Calculated properties

Crystal & Space group & Method & Result \\
\hline
EuTmCuS3 & Cmcm & PBEsol+U & optical dielectric constant 7.51; ε_ionic 8.43; refractive index n 2.74; birefringence δ 0.143; normal-incidence reflectance below the band gap 0.217; electronic polarizability volume 19.8 Å³ per formula unit \\
Pb2(BO3)F & P63/m & r²SCAN & rms displacement of F along c at 298 K 0.217 Å; rms thermal displacement of F atoms normal to the c axis at 298 K 0.138 Å \\